Computed values

formula & space group & case & functional & remark & initial-state term of ΔE$_B$(S 2p) (reference: S on the Si site, defect charge 0) [eV] \\
\hline
diamond cubic Si & Fd-3m & S on Si's site next to S on Si's site, charge 0, atom: S with 3 Si at 2.30 to 2.31 Å, part of the defect & r2SCAN ΔSCF & such values missed their lab check, which had only other elements; one k-point can split like atoms by about 0.3 eV & -0.67 \\